Computed values

BaRe2O8 in I-4 by r²SCAN -> volume per atom 18 Å3/atom
As$_4$O$_{12}$Si$_3$ in C2 by r²SCAN -> volume per atom 15 Å3/atom
B$_2$NiO$_6$Ti in R-3 by r2SCAN+U -> volume per atom 9 Å3/atom
Ge2Te3 in P-31m by rev-vdW-DF2 -> volume per atom 30 Å3/atom
ordered Ga$_{0.5}$Al$_{0.5}$N in P3m1 by r²SCAN -> volume per atom 11 Å3/atom
Cu$_{11}$GeS$_{15}$Zn$_3$ in P31m by r²SCAN -> volume per atom 18 Å3/atom
Ge$_9$Mn$_{11}$N$_{20}$ in I-4 by r²SCAN -> volume per atom 12 Å3/atom
C$_3$Mn$_2$U$_2$ in C2/m by r²SCAN -> volume per atom 12 Å3/atom